Computed values

crystal; symmetry; system; method; remark; result
free-standing (100) slab of polar orthorhombic (Pca21) ZrO2 with 6 cation layers; -; top and bottom surfaces each with 1 adsorbed NH3 per 26 Å² cell, polar direction c; PBEsol on r²SCAN+rVV10 geometries; "not checked against measurements; sensitive to the arrangement of H"; magnitude of the difference between its faces' vacuum levels 0.00 eV
gas-phase silylation Ir(MeCp)(chd) + SiH4 → Ir(SiH3)(chd) + MeCpH; -; MeCpH: 1-methylcyclopentadiene, chd: 1,3-cyclohexadiene; r²SCAN-D4//ωB97X-D3(BJ); "not checked against measurements; the saddle lies below the separated products; part of the path wasn't followed, so the barrier may be higher"; activation enthalpy at 298 K (from separated reactants, singlet path) 84.4 kJ/mol
indium-doped wurtzite AlN (8.33% of cation sites) with dopants filling consecutive basal planes in turn; -; stress-free conditions, Al44In4N48 computational cell, 48 formula units reversing polarization by the lowest-barrier unconstrained path located; HSE06 on r²SCAN+rVV10 geometries; not checked against measurements; switching barrier 93.0 meV per formula unit
H-terminated Si(001)-(2×1) except at the reaction site; -; "reaction PH2* + H* → PH* + H2(g) (elimination from an adsorbed fragment; the group's H leaves with the other site's H) at the two atoms of one dimer (Ge-PH2 and Ge-H), A = 2.36 nm² per surface cell"; rev-vdW-DF2//r²SCAN+rVV10; "not checked against measurements; a spin crossing wasn't calculated; its electronic state is in doubt; the path's product lies well above the lowest"; reverse barrier (from the adsorbed products) -0.05 eV
amorphous InGaZnO4; -; "Ga atom (bonded to 4 O; 3.14 Å from the defect) at an O vacancy (charge 0; the missing O was bonded to 2 Ga and 1 Zn; nearest metals Ga at 1.3 Å, Zn at 1.9 Å, Ga at 2.5 Å, Ga at 3.1 Å and Zn at 3.4 Å)"; LAK on r²SCAN geometries; "such values missed their lab check; a learned potential made the glass; the sign means little, as η is near 1"; quadrupole coupling C_Q of ⁷¹Ga 17.5 MHz
alpha-Al2O3; R-3c; C_Al-C_Al complex, charge -4, C1 symmetry, local vibrational mode: the 2nd highest of 5, shared by the defect's C and C; DFT (r2SCAN); -; "share of the mode's kinetic energy (on the other of the defect's two C) 0.49; share of the mode's kinetic energy (on an O 1.31 Å from the defect's C) 0.33; share of the mode's kinetic energy (on one of the defect's two C) 0.15; angle of the motion from the c axis (for the other of the defect's two C) 50 degrees"
amorphous Si2N2O with 1.7 NH2, 3.4 OH and 3.4 NH per nm²; -; Si2H6 adsorbed, 1.18 nm² cell; r²SCAN+rVV10; "one patch of a glass that a learned potential made; the slab has a lower form"; shortest distance from the molecule's H to the surface's H 2.06 Å
hexagonal SnNiSc; P-62m; relaxed using the r2SCAN functional; r²SCAN with spin–orbit coupling; -; mean Fermi velocity 4.91 ×10⁵ m/s
gas-phase reaction Ag(hfac)(CNMe) → Ag(hfac) + CNMe; -; CNMe: methyl isocyanide, hfac: hexafluoroacetylacetonato; PBE0-D3(BJ); -; "Ag-C distance to the leaving ligand in the reactant 2.011 Å; total Wiberg-Mayer bond order to the leaving ligand 0.56; relaxed force constant of the bond that breaks 159 N/m; Bader charge on the leaving ligand in the reactant 0.13 e; electronic dissociation energy to unrelaxed fragments 161 kJ/mol"
bond cleavage in CH3N* yielding CH2N* and H* on the Mo/N-terminated (001) facet of β-phase Mo2N; -; -; harmonic transition-state theory on optB88-vdW//rev-vdW-DF2; the same calculation in rev-vdW-DF2 missed its lab check on barriers; "log10 of the forward rate constant in s⁻¹ (200 °C) 7.5; log10 of the forward rate constant in s⁻¹ (300 °C) 8.2; log10 of the forward rate constant in s⁻¹ (400 °C) 8.8; log10 of the backward rate constant in s⁻¹ (300 °C, per site at unit coverages) 7.0"
W (110), bare; -; "reaction Mo(cht)(CO)3 → Mo(cht)(CO)3* (between the inhibitors; Mo(cht)(CO)3 = tricarbonyl(cycloheptatriene)molybdenum) at a full inhibitor layer of bis(dimethylamino)dimethylsilane (bound by SiMe2(NMe2)2 → SiC4H12N* + C2H6N*; 1.3 per nm²), 1.48 nm² supercell, gas pressure 10 Pa"; transition-state theory on r²SCAN+rVV10; "not checked against measurements; from a constrained structure, not a true saddle; the inhibitors move aside, over an unknown barrier; the top may be a constrained point on the way into the layer; with estimated vibrations"; "log10 of the net rate per site in s⁻¹, ignoring competing reactions (150 °C) -12.2; log10 of the net rate per site in s⁻¹, ignoring competing reactions (250 °C) -10.8; log10 of the net rate per site in s⁻¹, ignoring competing reactions (350 °C) -9.8"
amorphous SiO2 with 4.1 OH per nm²; -; reaction O-H* + SnCl4 → O-SnCl3* + HCl, 1.45 nm² cell, gas at 10 Pa; transition-state theory on ωB97M-V//r²SCAN+rVV10; "r2SCAN+rVV10 missed its lab check on sticking probabilities; a lower path may exist; one patch of a glass that a learned potential made; the slab has a lower form"; "Arrhenius activation energy of the reaction from the adsorbed state (250 °C) 0.76 eV; log10 of the rate constant of the reaction from the adsorbed state in s⁻¹ (250 °C) 4.4; log10 of the reverse rate constant in s⁻¹ (250 °C) 10.3; log10 of the reaction probability per collision (250 °C) -5.7"
conversion of adsorbed CH2C(O)CHC(CH)O and adsorbed oxygen into adsorbed CH2C(O)CHC(C)O and adsorbed OH on Mo(111); -; -; RPBE//rev-vdW-DF2; not checked against measurements; reaction energy (each species adsorbed separately) -0.16 eV
amorphous 4:2:3 indium-gallium-zinc oxide; -; "O atom (neighbours Zn at 2.00 Å (which has 4 O), In at 2.19 Å (5 O), In at 2.21 Å (4 O), In at 2.23 Å (6 O); 3.14 Å from the defect) at an O vacancy (charge +1; the missing O was bonded to 1 In and 2 Ga; nearest metals Ga at 1.8 Å, In at 1.9 Å, Ga at 2.9 Å, In at 3.0 Å and Zn at 3.3 Å)"; DFT (r2SCAN); "not checked against measurements; a learned potential made the glass; this form is never the stable one in HSE06"; "isotropic ¹⁷O hyperfine coupling -36.4 MHz; principal ¹⁷O hyperfine value (smallest in size) -26.2 MHz; principal ¹⁷O hyperfine value (middle in size) -26.4 MHz; principal ¹⁷O hyperfine value (largest in size) -56.7 MHz"
dissociative electron capture by gaseous WCl3(NH2) to give WCl2(NH2) + Cl⁻; -; -; B2GP-PLYP-D3(BJ)//ωB97X-D3(BJ); not checked against measurements; thermochemical threshold energy at 0 K 0.32 eV
electron-induced dipolar dissociation of gaseous CH2FCH=CH2 into H⁻ and CHFCHCH2⁺; -; parent molecule: 3-fluoropropene; B2GP-PLYP-D3(BJ)//ωB97X-D3(BJ); not checked against measurements; thermochemical threshold energy at 0 K 10.76 eV
CrB-type VB; Cmcm; averaged over orientations, single crystal with fully diffuse surfaces; PBEsol + a Boltzmann size-effect model; "not checked against measurements; its bulk resistivity comes from a calculation that missed its lab check"; "thin-film resistivity at 295 K (5 nm thick) 21.4 μΩ cm; thin-film resistivity at 295 K (10 nm thick) 15.6 μΩ cm; thin-film resistivity at 295 K (20 nm thick) 12.3 μΩ cm; thin-film resistivity at 295 K (50 nm thick) 10.3 μΩ cm"
reaction Ti(N(CH3)2)(NH2)(Cp)* → Ti(HN(CH3)2)Cp(NH)* on N/Ti-terminated TiN(100); -; -; rev-vdW-DF2; this method puts whole depositions too far uphill; reaction energy (each species adsorbed separately) 1.13 eV
otherwise H-terminated Si(110); -; "band of the symmetric Si-Cl stretch of Cl bonded to Si (mixed with the Si-Si stretch of SiH bonded to two Cl and Si; one mode per cell) at the reacting site after the step SiH2Cl2(g) → SiHCl2* + H* (at two bonded surface atoms (bare Si and bare Si)), in-plane cell area of 1.3 nm²"; DFT (PBEsol); the product may have lower forms; mean length of the stretching bonds 2.064 Å
orthorhombic CaSi; Cmcm; N substituting for Si in an off-center position; DFT (r2SCAN); not checked against measurements; "formation energy relative to that of N's most stable site (extreme Ca-rich limit, where a native defect costs no energy) 0.23 eV; formation energy relative to that of N's most stable site (extreme Si-rich limit, where a native defect costs no energy) 2.81 eV; formation energy relative to that of N's most stable site (chemical potentials midway between their two extremes) 1.52 eV"
aqueous oxidation of the Si-H bond of Si(OH)-H on an edge of a ten-atom cage cut from silicon and capped with H, as on a (100) face (a cluster model of silicon) by H2O2; -; 3 more waters included explicitly, 1 mol dm⁻³ etchant, oxidation proceeds stepwise; r²SCAN-D4/SMD//B3LYP-D4; "this method missed its lab check; the change with temperature is unreliable"; log10 of the Eyring rate per bond in s⁻¹ (80 °C, 1 mol/L of etchant) 1.1
Al; Fm-3m; H-O pair (interstitial H and interstitial O), 108-site supercell, 3.43 Å apart, sharing no host neighbours, H beside 4 Al, O beside 4 Al; RPBE on rescaled r²SCAN geometries; "not checked against measurements; takes r2SCAN's k-mesh correction, which is too large for this functional"; binding energy (positive if they attract) 0.013 eV
gas-phase reaction TeHCl → TeH + Cl; -; -; ωB97M-V//PBE0-D3(BJ); spin-orbit coupling is treated only roughly; "bond dissociation enthalpy at 298 K 244.0 kJ/mol; Gibbs energy of reaction at 298 K and 1 bar 213 kJ/mol; Gibbs energy of reaction at 500 K and 1 bar 191 kJ/mol; Gibbs energy of reaction at 700 K and 1 bar 169 kJ/mol"
reaction 3 Al(C2H5)3(g) + IrF6(g) → IrAl(s) + 2 AlF3(g) + 9 C2H4(g) + 9/2 H2(g); -; -; CCSD(T) with measured sublimation enthalpies and rev-vdW-DF2's formation energy of the solid; -; reaction enthalpy at 298 K -10.77 eV
clean (110) surface of NiAl; -; N atom (bonded to 2 H and C, and to Al of the surface) of intact adsorbed aniline, 1.08 nm⁻² coverage; r²SCAN+rVV10; -; "bond length N-H 1.02 Å; bond length N-C 1.43 Å; bond length N-Al (to the surface) 2.16 Å; height above the adsorbate-free surface's top heavy atom 2.3 Å"
clean Ge(001)-2x1; -; "reaction SiH3CH3(g) → SiH2CH3* + H* (dissociative adsorption; SiH2CH3 goes to the Ga atom and H to the Ge atom) at the two atoms of one dimer (bare Ge and bare Ga), A = 2.56 nm² per surface cell"; r²SCAN+rVV10; -; "zero-point correction to the activation barrier (from the adsorbed state) -0.04 eV; zero-point correction to the transition-state energy (relative to the separated reactants) -0.02 eV; zero-point correction to the adsorption energy before reaction 0.02 eV"
borophosphosilicate glass with three B and two P to 14 Si (modelled as Si28B6P4O75); -; reaction B-O + HF → B-F + H-O of one molecule with one B-O bond, lowest found in a search over such bonds; PBE0-D3(BJ) on r²SCAN+rVV10 geometries; "the same calculation in r2SCAN+rVV10 missed its lab check on reaction energies; the glass is a bond-switching model; the attacked bond doesn't fully break"; reaction energy (from the free gas and the empty glass, negative if favourable) -1.04 eV
gas-phase dissociative ionization e⁻ + Ru(cod) → Ru + cod⁺ + 2 e⁻; -; cod: 1,5-cyclooctadiene; PBE0-D3(BJ)//ωB97X-D3(BJ); "not checked against measurements; an atom's spin-orbit lowering may be too small"; thermochemical threshold energy at 0 K 11.34 eV
Al replacing Ru at the coincidence interface between RuAl(110) and Ti(0001); -; antisite coverage of one per 1.26 nm², surface unit cells matched 10:18, relative rotation 5.3°, -2.2% and -4.2% strain on Ti; DFT (PBEsol); "not checked against measurements; an idealized interface, with no sites tried inside the Ti; a lower structure may exist; a lower, rearranged form isn't counted"; segregation energy from a substitutional site in bulk RuAl (negative if bound) (most stable site) 0.05 eV
amorphous 1:2:1 indium-gallium-zinc oxide; -; "O atom (bonded to 2 Ga and 1 Zn; 3.82 Å from the defect) at an O vacancy holding one H (charge +1; as H on metal; the missing O was bonded to 3 Ga; nearest metals Ga at 1.9 Å, Ga at 2.3 Å, Ga at 2.3 Å, Zn at 2.5 Å and Ga at 3.4 Å)"; DFT (r2SCAN); "not checked against measurements; a learned potential made the glass; without the cell's charged background, about 0.2 eV higher per unit of positive charge; with the core hole its sign may differ"; "initial-state O 1s binding-energy shift (relative to its element's mean in the defect-free film) 0.08 eV; initial-state O 1s binding-energy shift (relative to the same atom without the defect) 0.02 eV"
AlN; P63mc; wurtzite structure, under a constant hydrostatic pressure of 4 GPa, in shear on (0001) along [1-100], other stresses relaxed, stress and strain counted from the hydrostatic state; RPBE; not checked against measurements; "ideal shear strength (first peak of the true stress) 19.1 GPa; engineering shear strain at the peak stress 28 %"
Si–O hydrolysis (cluster: Si(OH)F2-OSi(OH)3, model for: SiO2, reagent and solvent: water); -; in neat water with 3 additional explicit waters, associative route; ωB97M-V/SMD//B3LYP-D4; this method missed its lab check; "electronic energy of the reactant complex relative to the separated reactants -58.9 kJ/mol; electronic energy of the first transition state relative to the separated reactants (Si-O forms) -42.4 kJ/mol; electronic energy of the first intermediate relative to the separated reactants (adduct) -49.9 kJ/mol; electronic energy of the second transition state relative to the separated reactants (H transfer) -31.1 kJ/mol; electronic energy of the second intermediate relative to the separated reactants (adduct) -46.0 kJ/mol; electronic energy of the third transition state relative to the separated reactants (H transfer) -27.6 kJ/mol"